According to LAK on r2SCAN geometries, a Zn atom (bonded to 4 O; 3.78 Å from the defect) at an O vacancy (charge 0; the missing O was bonded to 4 Zn; nearest metals Zn at 1.7 Å, Zn at 1.8 Å, Zn at 2.0 Å, Zn at 3.1 Å and Zn at 3.3 Å) in amorphous gallium zinc oxide with an atomic Ga:Zn ratio of 1:2 (remark: such values missed their lab check; a learned potential made the glass) has a zinc-67 quadrupolar coupling C_Q of 20.1 MHz.

According to HSE06 on r2SCAN geometries, a Zn atom (bonded to 4 O; 3.66 Å from the defect) (the higher in coupling of 2 such) at interstitial H (charge +1; as a hydroxyl; nearest metals Zn at 2.3 Å, Zn at 2.4 Å, Zn at 2.5 Å, Zn at 2.8 Å and In at 3.3 Å) in amorphous indium zinc oxide with an atomic In:Zn ratio of 1:3 (remark: such values missed their lab check; a learned potential made the glass; includes a lasting rearrangement of the glass) has a zinc-67 quadrupolar coupling C_Q of 24.5 MHz.

At the LAK on r2SCAN geometries level, a Zn atom (bonded to 4 O at 1.92 to 2.01 Å) in amorphous Ga-Zn oxide (Ga:Zn = 1:5) (defect-free, quenched sample 4) (remark: such values missed their lab check; a learned potential made the glass; the sign means little, as η is near 1) shows a zinc-67 quadrupolar coupling C_Q of -12.0 MHz.

According to HSE06 on r2SCAN geometries, a Zn atom (neighbours O at 1.94, 1.98 and 2.03 Å; H at 1.64 Å; nearest metal Zn at 2.87 Å; 1.64 Å from the defect) at an O vacancy holding one H (charge +1; as H on metal; the missing O was bonded to 1 In and 2 Zn; nearest metals Zn at 1.9 Å, Zn at 2.0 Å, In at 2.3 Å, Zn at 2.8 Å and Zn at 3.1 Å) in amorphous In-Ga-Zn oxide (In:Ga:Zn = 5:1:6) (remark: such values missed their lab check; a learned potential made the glass; includes a lasting rearrangement of the glass) has a zinc-67 quadrupolar coupling C_Q of 10.7 MHz and an asymmetry parameter of the nuclear quadrupole interaction of 0.87.

At the HSE06 on r2SCAN geometries level, a Zn atom (bonded to 4 O; 2.35 Å from the defect) at an O vacancy holding two H (charge +2; as one H on metal and a hydroxyl; the missing O was bonded to 1 In and 3 Zn; nearest metals Zn at 1.9 Å, Zn at 2.0 Å, In at 2.2 Å, Zn at 2.2 Å and Zn at 2.8 Å) in amorphous indium zinc oxide with an atomic In:Zn ratio of 1:2 (remark: such values missed their lab check; a learned potential made the glass) shows a zinc-67 quadrupolar coupling C_Q of 31.3 MHz.

At the r2SCAN with semicore states level, a Zn atom (bonded to 4 O at 1.90 to 2.10 Å) in amorphous indium zinc oxide with an atomic In:Zn ratio of 1:5 (defect-free quenched configuration #3) (remark: such values missed their lab check; a learned potential made the glass) shows a zinc-67 quadrupolar coupling C_Q of 20.2 MHz.

At the HSE06 on r2SCAN geometries level, a Zn atom (neighbours O at 1.87, 1.95, 1.97 and 2.45 Å; nearest metal Zn at 2.74 Å; 2.5 Å from the defect) at an O vacancy (charge +2; the missing O was bonded to 4 Zn; nearest metals Zn at 2.3 Å, Zn at 2.5 Å, Zn at 2.7 Å, Zn at 2.7 Å and Ga at 3.3 Å) in amorphous Ga-Zn oxide (Ga:Zn = 1:1) (remark: such values missed their lab check; a learned potential made the glass) shows a zinc-67 quadrupolar coupling C_Q of 46.3 MHz and an asymmetry parameter of the nuclear quadrupole interaction of 0.58.

At the r2SCAN with semicore states level, a Zn atom (bonded to 4 O at 1.95 to 2.02 Å) in amorphous 1:3:6 indium-gallium-zinc oxide (defect-free quenched configuration #5) (remark: such values missed their lab check; a learned potential made the glass) shows a zinc-67 quadrupolar coupling C_Q of 20.3 MHz.